DFT results

At the LAK level, Hf3TiO8 (C222) (remark: doubtful: it includes the strain energy of another functional's geometry) shows an alloy formation enthalpy from the I41/amd parent compounds TiO2 and HfO2 of 14.52 meV/atom.